Computed values

HfTiCO (R3m), neutral vacancy on the Hf sublattice, 28-atom cell, from the pure elements by GGA-PBE (remark: doubtful: it includes the strain energy of another functional's geometry) => formation energy E_f 2.59 eV